Simulation summary

Crystal & Space group & System & Method & Remark & Result & experimental value \\
\hline
ordered K$_2$Cd$_{0.5}$Zn$_{0.5}$Sn & Cm & - & r2SCAN meta-GGA & - & volume per atom 36.6 Å^3/atom & - \\
Sr$_4$PdAg$_3$ & R$\bar{3}$m & - & DFT-LDA & - & mean density of states in a window of roughly ±0.2 eV centred on E$_F$ 0.624 states/eV per atom & - \\
cubic BaTiO3 & Pm-3m & - & M08-SO & - & threshold energy for strong absorption (10 per micrometer) 6.614 eV; reflectance R at λ = 589 nm 11.80 %; refractive index at 589 nm 2.047; extinction coefficient k at 589 nm 0.000; refractive index at 193 nm 2.642; extinction coefficient k at 193 nm 0.039 & refractive index = 2.4 (cubic, single crystal, approximate, above Curie point, interferometry) \\
In$_6$AsSb$_5$ & Pmmm & - & HSE06 hybrid DFT & doubtful: it includes the strain energy of another functional's geometry & enthalpy of formation 0.11 eV/atom & - \\
CuScBrI$_3$ & P1 & - & HSE06 hybrid DFT & - & calculated smallest direct gap 3.745 eV & - \\
La$_2$Pt$_3$ZnSn$_4$ & P$\bar{4}$m2 & +1.5% equibiaxial strain in (001) & r2SCAN meta-GGA & - & volume per atom 23.0 Å^3/atom & - \\
MnFe$_3$Pd$_3$Ni & Pmm2 & - & v2-sregTM & - & mean density of states in a window of roughly ±0.2 eV centred on E$_F$ 0.584 states/eV per atom; degree of spin polarisation around E$_F$ -53.82 %; largest single-site spin moment (m$_{max}$) 3.543 μ_B & - \\
PbSiP$_2$ & I$\bar{4}$2d & - & GGA-PBEsol & - & wavenumber of the lowest-lying optical phonon at the Brillouin zone centre (negative if imaginary) 47.96 cm-1 & - \\
potassium hexafluoroosmate(V) & R$\bar{3}$ & - & HSE06 hybrid DFT & - & directionally averaged hole effective mass (harmonic mean) 5.867 mₑ; largest single-site spin moment (m$_{max}$) 2.346 μ_B; median optical excitation energy 12.23 eV & - \\
yttrium oxyiodide & P4/nmm & - & rVV10 & - & volume per atom 24.1 Å^3/atom & - \\
AgZnGaS$_3$ & Cm & -1% equibiaxial strain in (001) & GGA-PBEsol & - & calculated E$_{gap}$ 0.74 eV & - \\
YZr$_2$Co$_3$ & P4/mmm & - & GGA-PBEsol & doubtful & magnetic moment 0.22 μB/atom & - \\